- neutral complex [CrO2(C6H7O7)(OH)] in water, tetrahedral, singlet, ligand bound by 1 alcohol O, protonated at carboxyl O ×3; ligand, in any protonation state: citrate: ωB97M-V/SMD//B3LYP-D4 with no outer waters IAO charge on Cr 1.47 e, IAO charge on the 2-hydroxypropane-1,2,3-tricarboxylate ligand -0.30 e, avg. O(oxo) IAO charge -0.44 e, hydroxide ligand IAO charge -0.28 e, IAO charge on the most positive H 0.439 e